Computed values

amorphous Ga-Zn oxide (Ga:Zn = 5:1), Ga atom (bonded to 4 O; to 5 O without the defect; 3.70 Å from the defect) at interstitial H (charge -1; as a hydroxyl; nearest metals Ga at 2.3 Å, Ga at 2.6 Å, Ga at 2.7 Å, Zn at 3.0 Å and Ga at 3.2 Å) by LAK on r2SCAN geometries (remark: such values missed their lab check; a learned potential made the glass; metals trap two of the electrons; includes a lasting rearrangement of the glass) => gallium-71 quadrupolar coupling C_Q -19.8 MHz
amorphous gallium zinc oxide with an atomic Ga:Zn ratio of 1:1, Ga atom (bonded to 4 O; 3.37 Å from the defect) at interstitial H (charge +1; as a hydroxyl; nearest metals Ga at 2.3 Å, Ga at 2.3 Å, Zn at 2.4 Å, Ga at 2.7 Å and Zn at 3.0 Å) by LAK on r2SCAN geometries (remark: such values missed their lab check; a learned potential made the glass; includes a lasting rearrangement of the glass) => gallium-71 quadrupolar coupling C_Q 18.3 MHz
a-Ga2O3, Ga atom (bonded to 4 O; 3.06 Å from the defect) at an O vacancy holding two H (charge +2; as one H on metal and a hydroxyl; the missing O was bonded to 3 Ga; nearest metals Ga at 1.8 Å, Ga at 1.9 Å, Ga at 2.3 Å, Ga at 3.0 Å and Ga at 3.7 Å) by LAK on r2SCAN geometries (remark: such values missed their lab check; a learned potential made the glass) => gallium-71 quadrupolar coupling C_Q -16.2 MHz
amorphous indium gallium oxide with an atomic In:Ga ratio of 1:2, Ga atom (bonded to 4 O; 2.68 Å from the defect) at an O vacancy holding one H (charge -1; as H on metal; the missing O was bonded to 2 In and 1 Ga; nearest metals In at 1.6 Å, Ga at 1.8 Å, In at 2.5 Å, Ga at 3.1 Å and Ga at 3.3 Å) by r²SCAN (remark: such values missed their lab check; a learned potential made the glass; metals trap two of the electrons, and in HSE06 such forms are almost never as stable as charge +1) => gallium-71 quadrupolar coupling C_Q -14.5 MHz, EFG asymmetry parameter η 0.52